Task: estimate the ωB97M-V//ωB97X-D3(BJ) result for the gas-phase dissociation ZrCl3(acac)⁻ → ZrCl3⁻ + acac (acac: acetylacetonato) (remark: not checked against measurements; a ground state's spin is unsure).
Answer: D(0 K) 5.41 eV

Task: estimate the ωB97M-V//ωB97X-D3(BJ) result for the gas-phase dissociation WHF3⁻ → WF3 + H⁻ (remark: not checked against measurements; a ground state's spin is unsure).
Answer: D(0 K) 3.62 eV

Task: estimate the ωB97M-V//ωB97X-D3(BJ) result for the Cl⁻ + TaFCl dissociation channel of isolated TaFCl2⁻ (remark: not checked against measurements; a ground state's spin is unsure).
Answer: D(0 K) 2.58 eV

Q: What does ωB97M-V//ωB97X-D3(BJ) give for formation of the Si(SiH3)⁻ product ion from gas-phase Si(SiH3)2⁻ by SiH3 loss (remark: not checked against measurements)?
A: The D(0 K) is 3.04 eV.

Task: estimate the ωB97M-V//ωB97X-D3(BJ) result for the gas-phase dissociation Ag(NH3)⁻ (in loosely held pieces) → Ag⁻ + NH3 (remark: not checked against measurements).
Answer: D(0 K) 0.22 eV

Q: What does ωB97M-V//ωB97X-D3(BJ) give for the AlBr + O⁺ dissociation channel of isolated AlOBr⁺ (remark: not checked against measurements)?
A: The D(0 K) is 8.28 eV.

Q: What does ωB97M-V//ωB97X-D3(BJ) give for the dissociation of Mo(CO)2(PF3)⁺ into Mo(CO)(PF3)⁺ and CO in the gas phase (remark: not checked against measurements; far from the other functionals; a ground state's spin is unsure)?
A: The D(0 K) is 1.34 eV.

Task: estimate the ωB97M-V//ωB97X-D3(BJ) result for the SiFI2 + I⁺ dissociation channel of isolated SiFI3⁺ (remark: not checked against measurements).
Answer: D(0 K) 3.85 eV